Computed values

[DFT-PBEsol] t-phase ZrO2 (space group P42/nmc) with 3.12 cation% Sn, stress-free, one quasi-random Zr31SnO64 cell (remark: the same calculation in r2SCAN+rVV10 missed its lab check): energy referenced to the polar Pca21 structure = 24.9 meV per formula unit
[PBEsol ΔSCF on r²SCAN geometries] HfZrO4 (space group Pc), F on O's site next to a vacancy of O, polar orthorhombic phase, Hf and Zr in alternate (001) planes, charge +1, on the O site with 2 Hf at 2.12 to 2.24 Å and 2 Zr at 2.15 to 2.26 Å and the O site with 2 Hf at 2.04 to 2.13 Å and 1 Zr at 2.17 Å, atom: Hf with 5 O at 2.09 to 2.15 Å and 1 F at 2.15 Å, 2.0 Å from the defect (remark: such values missed their lab check, which had only other elements; the frozen core may make Hf's shifts 10 to 20% too large): Hf 4f XPS chemical shift relative to the defect-free host = 0.00 eV
[RPBE//rev-vdW-DF2] *Al(CH3)Cl → *Al(CH3) + *Cl on Al3Ta(110) (Al-terminated) (remark: this method puts whole depositions too far uphill): reaction energy relative to isolated adsorbed species, without coadsorbate interactions = 0.39 eV
[r²SCAN on r²SCAN+rVV10 geometries] α-cristobalite SiO2(101) with 4.9 single silanols per nm², Zn atom (in C6H18HfN3OZn; bonded to O and N, and to 2 O of the surface) of the adsorbed product of the step Zn-O-H* + Hf(NMe2)4 → Zn-O-Hf(NMe2)3* + HNMe2 (earlier: ZnMe2 binds at O-H and loses Me as CH4, then H2O replaces the grafted group's Me with OH, releasing CH4), coverage 0.61 per nm² (remark: the product may have lower forms): Zn Bader charge (ground state) = 1.28 e, Q_Bader of Zn (final state, incl. core-hole charge) = 1.86 e, change in adsorbate Bader electron population from the ground state to the core-hole state (overestimates electron transfer) = 0.17
[transition-state theory on r²SCAN+rVV10] a-Al2O3 with a surface OH coverage of 7.2 per nm², reaction SiHCl3 → SiHCl2* + Cl*, 1.11 nm² cell, gas at 10 Pa (remark: this method missed its lab check on sticking probabilities; a product has no bond to the surface, and might desorb; includes a surface proton's move; one patch of a glass that a learned potential made; other bonds change too; the product can fall back, so it assumes a further step that takes 1 s; the slab has a lower form; with estimated vibrations): log10 of the site-normalized net reaction rate in s⁻¹ at 150 °C, with competing channels neglected = -0.6, log10 of the site-normalized net reaction rate in s⁻¹ at 250 °C, with competing channels neglected = -3.1, log10 of the site-normalized net reaction rate in s⁻¹ at 350 °C, with competing channels neglected = -4.8, log10 of the site-normalized net reaction rate in s⁻¹ at 450 °C, with competing channels neglected = -6.0
[HSE06 ΔSCF] SiO2/Si0.75Ge0.25(001) strained to Si, Si atom (bonded to 2 O at 1.64 to 1.65 Å and 2 Si at 2.36 Å; 5.6 Å from the defect's centre; 0.7 Å into the Si0.75Ge0.25 from the interface) at interstitial H (charge -1; 0.2 Å into the amorphous SiO2 from the interface) in a stack (remark: atoms' shifts narrowly missed their lab check; one small model of the interface; the alloy is an ordered stand-in; the frozen core made Si's shifts 12% too large in test molecules): change in the same atom's Si 2p binding energy on introducing the defect = -0.33 eV
[HISS] a Si vacancy near the interface of SiO2 on Si(001) (model 3), 3.3 Å into the Si from interface 2, at a site bonded to 4 Si, Fermi level at the VBM of Si, against Si (remark: one site in one model; a nearby site is lower; a lower state of another sort isn't counted; includes a wider rearrangement of the stack; not checked against measurements): ΔH_f (q = -1) = 5.29 eV
[r²SCAN with a full core hole] glassy Ga2O3, O atom (neighbours Ga at 1.94 Å (which has 5 O), Ga at 1.97 Å (4 O), Ga at 2.03 Å (6 O), Ga at 2.06 Å (5 O)), defect-free, quenched sample 2, 1 eV broadening, energy scale calibrated to ZnO's measured peak (remark: not checked against measurements; a learned potential made the glass): σ_peak (O K-edge absorption, 1st of 2 peaks) = 1.51 Mb, X-ray absorption cross-section σ at the 2nd of 2 O K-edge peaks = 0.78 Mb
[transition-state theory on rev-vdW-DF2//r²SCAN+rVV10] clean TiN(100) surface, HfCl4 adsorbed on a full inhibitor layer of trimethoxy(propyl)silane (bound by Si(nPr)(OMe)3 → SiC5H13O2* + CH3O*; 1.7 per nm²), 1.78 nm² cell (remark: not checked against measurements; its electronic state is in doubt; with estimated vibrations): log10 of the first-order rate constant for molecular desorption in s⁻¹ at 150 °C = 12.2
[transition-state theory on ωB97M-V//r²SCAN+rVV10] amorphous Si3N4 with 4.3 NH2 and 4.3 NH per nm², reaction ZrCp(NMe2)3 → ZrC11H23N3* (in which the surface's N-Si bond parts; ZrCp(NMe2)3 = (cyclopentadienyl)tris(dimethylamido)zirconium), 1.16 nm² cell, gas at 10 Pa (remark: r2SCAN+rVV10 missed its lab check on sticking probabilities; its edge-sharing tetrahedra may be unusually reactive; one patch of a glass that a learned potential made; the slab has a lower form; with estimated vibrations): common logarithm of the forward reaction rate coefficient (per second, from the adsorbed state) at 250 °C = -4.2
[PBE0-D3(BJ)/SMD//B3LYP-D4 with 12 explicit outer waters] aqueous equilibrium [Ga(H2O)6]³⁺ + C6H5O7³⁻ ⇌ [Ga(C6H5O7)(H2O)3] + 3 H2O, ligand, in any protonation state: citrate (remark: the same calculation in ωB97M-V/SMD missed its lab check; the method's mean absolute error on like measurements is 2.2 log units): log₁₀ K_bind (25 °C) = 17.2
[r²SCAN + T-matrix and Boltzmann transport] GaP (gallium monophosphide), point defect Ti_Ga, charge +1, no free-carrier scattering, 1e20 defects/cm³ (remark: this method missed its lab check on dopants that give free carriers; the defect's scattering is probably a little low): lattice thermal conductivity at 300 K with a boundary scattering length of 20 nm = 6.72 W m⁻¹ K⁻¹, lattice thermal conductivity at 300 K with a boundary scattering length of 100 nm = 15.2 W m⁻¹ K⁻¹, lattice thermal conductivity at 300 K with a boundary scattering length of 1000 nm = 30.2 W m⁻¹ K⁻¹
[vdW-DF2] Te(iPr)2 adsorbed on bare Cu(111), coverage 0.67 per nm², intact (remark: the same calculation in r2SCAN+rVV10 missed its lab check): binding energy to the surface (negative if bound) = -0.92 eV
[B2GP-PLYP-D3(BJ)//ωB97X-D3(BJ)] gaseous Hf(NMe2)4, name: tetrakis(dimethylamido)hafnium (TDMAH) (remark: not checked against measurements): vertical ionization potential = 7.54 eV, IP_ad = 6.89 eV
[r²SCAN+rVV10] MeNH2 adsorbed on Si0.5Ge0.5(100)-(2×1), with one H on each dimer atom, coverage 0.82 per nm², intact (remark: one random arrangement of the alloy): closest nonbonded contact between adsorbate H and surface Ge = 3.02 Å, largest C-H bond length change upon adsorption = -0.008 Å, largest N-H bond length change upon adsorption = 0.002 Å, largest C-N bond length change upon adsorption = 0.001 Å
[r²SCAN + Landauer transport] Mo(110)/MoO3/Mo(110) heterostructure with bcc Mo and a melt-and-quench MoO3 layer of about 4 Å, the lowest in energy of 3 small samples, listed from the bottom up, close-packed rows parallel (remark: this method missed its lab check on sharp joins of pure metals; a learned potential made the glass; the film has reacted with the leads): areal resistance = 4.04 fΩ m², average reflection probability R = 82.4 %, area-normalized Landauer conductance = 0.2040 ×10¹⁵ S/m²